When C_O defect in a free-standing SnO monolayer is calculated with r2SCAN+rVV10 (remark: such values missed their lab check), the (0/-) level relative to the valence band maximum is 1.50 eV, the (0/-) level's depth below the conduction band minimum is 1.91 eV, the charge-state transition energy E(0/-1) on the absolute vacuum scale is -4.35 eV, the (-/2-) level relative to the valence band maximum is 2.80 eV, the (-/2-) level's depth below the conduction band minimum is 0.61 eV and the charge-state transition energy E(-1/-2) on the absolute vacuum scale is -3.05 eV.